Computed values

## cubic In$_{4}$SbAs$_{3}$ [P$\bar{4}$3m]
r2SCAN+rVV10 results
compression modulus: 56 GPa